DFT results

With r2SCAN, we obtain for K₂GaBO₄ in F4̄3m (2.5 GPa) a lowest optical phonon at the zone centre (negative if imaginary) of -222.2 cm⁻¹.
With revPBE+D3(BJ), we obtain for 1T-stannic selenide in P3̄m1 (+2.25% axial strain along [112̄0] at fixed cross-section) an energy relative to the unstrained cell of 4.159 meV/atom and a uniaxial stress, positive in tension of 2.321 GPa.